M06-SX predicts that PtCoMgSi₂ [C2/m] (periodic 1/1 multilayer) has a mean density of states in a window of roughly ±0.4 eV centred on E_F of 0.257 states/eV per atom.

TASK gives AlZnAuCuSc₄ [R3m] (periodic 1/1 multilayer) a mean density of states in a window of roughly ±0.4 eV centred on E_F of 0.575 states/eV per atom.